We ran r²SCAN on fcc Cu(111) with a single O adatom per supercell (surface unit cell of area 89 Å²) and found that its mean Cu-O bond length between added atoms and the substrate is 1.87 Å.
We ran PBEsol ΔSCF on r2SCAN+rVV10 geometries on a surface Al atom (bonded to 6 Ni and 2 Al, and to F of the adsorbate; 0.2 Å above the adsorbate-free surface's top heavy atom; one of 2 alike) beside intact adsorbed SiF4 on bare NiAl(110) (coverage 1.08 per nm²) (remark: its lab check passed, but had no case like this; partly dissociated, with a bond stretched by over 18%) and found that its core-level Al 2p3/2 binding-energy shift (relative to the substrate's own line) is 0.59 eV.